| compound | system | functional | remark | result |
|---|---|---|---|---|
| gas-phase protolysis NbCp(CO)4 + N2H4 → Nb(NH2NH)(CO)4 + CpH | - | transition-state theory with Eckart tunneling on r2SCAN-D4//ωB97X-D3(BJ) | the same calculation in ωB97M-V missed its lab check on rates | common logarithm of the high-pressure limiting rate coefficient in cm³ molecule⁻¹ s⁻¹ at 100 °C -29.3; common logarithm of the high-pressure limiting rate coefficient in cm³ molecule⁻¹ s⁻¹ at 200 °C -26.3; common logarithm of the high-pressure limiting rate coefficient in cm³ molecule⁻¹ s⁻¹ at 300 °C -24.3; common logarithm of the high-pressure limiting rate coefficient in cm³ molecule⁻¹ s⁻¹ at 400 °C -22.9 |
| Si–N bond cleavage by aqueous OH⁻ in the silicon nitride cluster model Si(OH)3-NHSiF3 | 3 added explicit waters, c(etchant) = 1 mol/L, along the associative path | ωB97M-V/C-PCM//B3LYP-D4 | this method missed its lab check; ωB97M-V's Si-N barriers are far below those from measured etch rates | Gibbs free energy barrier at 25 °C (largest rise from the reactants or any preceding minimum) 59.1 kJ mol⁻¹; log10 of the reaction rate per bond in 1/s from the Eyring equation at 25 °C with 1 M etchant 2.4 |